- PtAg2Au6 (space group C2/m): r2SCAN ΔE_f 0.0 eV atom⁻¹
- hexagonal CeHSe (space group P63/mmc): r2SCAN ΔE_f -1.7 eV atom⁻¹
- PdPtAg14 (space group Amm2): r2SCAN ΔE_f 0.0 eV atom⁻¹
- orthorhombic GeMnTi (space group Pnma): r2SCAN ΔE_f -0.6 eV atom⁻¹
- SrCuF4 (space group Cmc21): r²SCAN+U ΔE_f -3.0 eV atom⁻¹
- tetragonal Cl12GeRb4Rh (space group P4/mmm): r²SCAN+rVV10 ΔE_f -1.6 eV atom⁻¹
- tetragonal BiPd4Sb3Sr2 (space group P-4m2): r2SCAN ΔE_f -0.8 eV atom⁻¹
- hexagonal AlNa3Sb4Sr3 (space group P63mc): r²SCAN+rVV10 ΔE_f -0.9 eV atom⁻¹